{"compound": "DyFeNiSi2", "space_group": "I-4m2", "system": "no spin", "method": "r2SCAN", "density [g/cm³]": 7.60, "states at Fermi level [per eV per atom]": 0.432}
{"compound": "V2Au4Al2C (vanadium gold aluminum carbide)", "space_group": "P-3m1, no. 164", "system": "(0001) facet", "method": "r2SCAN", "surface energy [J/m2]": 0.77}